DFT results

Be$_2$SnZn$_2$S$_5$ (Imm2, #44); HSE06; calculated band gap 0.75 eV
Cd$_6$S$_5$Se (C2/m, #12); BEEF-vdW; formation energy -0.56 eV/atom
Zr$_3$SSe$_5$ (P3m1, #156), at 2 GPa; GW (G₀W₀@HSE06); calculated band gap 0.95 eV
Sr$_2$Ca$_2$Zn$_2$BiAs$_3$ (Cm, #8); PET-OMat-S (machine-learned potential); transverse speed of sound in a polycrystal 2.292 km/s; elastic Debye temperature 251.5 K
Sr$_2$CaSnTe$_4$ (P2/m, #10); HISS+SOC; calculated band gap 2.28 eV
ZrGeSb (P4/nmm, #129); r2SCAN; volume 21.2 Å³/atom
Hg2Zn2Se3Te (Cm), +2.4% biaxial strain in the (001) plane; PET-MAD-S 1.6 (machine-learned potential) (remark: without LO-TO splitting); highest zone-center phonon 201 cm-1
InGa$_3$P$_3$Bi (R3m, #160); LDA; density of states within about 0.2 eV of the Fermi level 0.339 states/eV per atom